1. Al3Hf (I4/mmm), Al3Ti-type structure: RPBE on rescaled r2SCAN geometries (remark: not checked against measurements) bulk ballistic conductance per area at 300 K (along [1-10]) 0.454 ×10¹⁵ S/m²